Task: estimate the hybrid DFT (HSE06) result for wolframite-type indium orthovanadate [P2/c].
Answer: calculated band gap 3.04 eV

Q: What does DFT (r2SCAN) give for KZr12Te16 [P-1]?
A: The volume per atom is 29.5 Å3/atom.

Task: estimate the r2SCAN+rVV10 result for a (10-1) slab of potassium trivanadate [P2_1/m].
Answer: surface energy σ 0.49 J/m^2

Task: estimate the DFT (r2SCAN) result for SmTiO3Cl [C2/m].
Answer: crystallographic density Dx 5.02 g cm⁻³ and energy above the convex hull of competing phases -7 meV/atom

Task: estimate the DFT (r2SCAN) result for Pt3Cd [Cmmm].
Answer: crystallographic density Dx 18.10 g cm⁻³, energy above the convex hull of competing phases -6 meV/atom, cohesive energy per atom 4.75 eV/atom and total density of states (TDOS) at EF 0.79 per eV per atom

Q: What does DFT (r2SCAN) give for TiP-type HfAs [P63/mmc]?
A: The volume per atom is 19.7 Å3/atom.

Task: estimate the DFT-PBEsol result for Bi11NiF36 [C2].
Answer: largest local moment 1.90 μB, net magnetization 0.00 T and energy gain of the FM state over the most stable alternative spin configuration -3 meV per magnetic atom

Task: estimate the r2SCAN+rVV10 result for the (211) surface of Y2Cu2Ag [P4/mbm].
Answer: E_vac − EF 3.43 eV

Task: estimate the DFT (r2SCAN) result for indium titanate [Pnma].
Answer: optical dielectric constant calculated with r2SCAN 4.97

Task: estimate the r2SCAN+rVV10 result for sodium triphosphate [C2/c].
Answer: self-trapped hole level depth 2.66 eV and EST(h⁺) 1.114 eV

Q: What does hybrid DFT (HSE06) give for indium(III) arsenate [Cmcm]?
A: The total magnetic moment per atom is 0.00 μ_B/atom.

Task: estimate the DFT (r2SCAN) result for the (100) surface of Mg3CdZn12Te16 [I-4m2].
Answer: surface energy σ 0.32 J/m^2